Computed values

| Crystal | Space group | Case | Method | Remark | Result | measured |
|---|---|---|---|---|---|---|
| Ga2Se5 | C2/m | - | r²SCAN+D3(BJ) | - | volume 24.8 Å³/atom | - |
| NaCl-type InSe | - | ruthenium at the indium position (Ru_{In}), 1 in 16 | r²SCAN | doubtful | substitution energy 0.87 eV | - |
| NbSn(001) surface | Cmcm | 17.7 Å film | MS-PBEl | - | computed band gap 0.00 eV | - |
| Br2Zr(10-11) surface | R-3 | 14.5 Å film | r²SCAN+D3(BJ) | - | surface energy 0.07 J/m2 | - |
| AlRu4TaTi2 | P4/mmm | - | GGA-PBEsol | - | density of states within about 0.4 eV of the Fermi level 0.214 states/eV per atom | - |
| Ge4Pd3PtZr4 | Pm | - | GGA-PBEsol | - | volume 16.7 Å³/atom | - |
| Zr2VSe6 | R-3 | sheet, 2 layers | r²SCAN+D3(BJ) | doubtful: the run may have ended in a false, metastable or unconverged electronic or spin state | cleavage energy 0.42 J/m2 | - |
| BaO8P2Th | C2/c | neutral antisite Th on the Ba sublattice, 48-atom cell | HSE06 | - | mean outward shift of the defect site's first shell of neighbours -0.021 Å; largest shift of a host atom 0.284 Å | - |
| scheelite-type BaMoO4 | I41/a | Pb substituting for Mo, 1 in 4 | r²SCAN | - | computed widest gap near the Fermi level 2.077 eV; computed gap between filled and empty levels 1.143 eV | undoped BaMoO4 (scheelite, I41/a): optical gap 4.47 eV (powder, ball-milled 30 min at 850 rpm, crystallite size 27 nm, UV-Vis absorption) |
| MgN2Zr(110) surface | I41/amd | 14.1 Å film | HSE06 | - | surface energy 2.75 J/m2 | - |
| In4Ga2PAs5 | Pm | neutral As vacancy (site 3 of 5), 24-atom cell | LDA | doubtful | net spin moment of the cell 0.351 μB; largest spin moment on one atom 0.070 μB | - |
| HgP2 | Cm | - | MS-PBEl | doubtful | electron effective mass 0.14 m_e | - |